{"formula": "Mg10TiSnO8(BO3)4", "sg": "C2/m", "xc": "HSE", "calculated fundamental gap including spin–orbit effects [eV]": 5.29, "density [g cm⁻³]": 3.69, "energy above the convex hull of competing phases [meV/atom]": -3}
{"formula": "Ca2AgZn3", "sg": "Cm", "xc": "r2SCAN+rVV10", "shear modulus of elasticity [GPa]": 23, "modulus of elasticity [GPa]": 60}